crystal, symmetry, theory, remark, formation enthalpy [eV atom⁻¹]
LiCu7O4, C2/m, DFT (PBEsol), -, -0.59
Sc2AuGaGe2, Pmm2, MACE-MPA-0 (machine-learned potential), -, -0.55
La2RhCuSb4, P-4m2, DFT (PBEsol), -, -0.78
Pt3PdGeSi3, Pm, vdW-DF2, -, -0.37
CoNi4Si10, Immm, DFT (PBEsol), -, -0.50
Mg6SeTe5, Cmmm, DFT (LDA), doubtful: it includes the strain energy of another functional's geometry, -0.85
Ag9Sn5, P3m1, vdW-DF-C09, -, 0.10
RhCu3, Cmme, PET-OMat-S (machine-learned potential), -, 0.11
AlBP2, Amm2, DFT (LDA), doubtful: it includes the strain energy of another functional's geometry, 0.19
Zr3Co3GeSi2, P-6, SevenNet-l3i5 (machine-learned potential), -, -0.79
In4Al2B2Sb3As5, Amm2, DFT (PBEsol), -, 0.05
TaVSi2, R-3m, MACE-MPA-0 (machine-learned potential), -, -0.07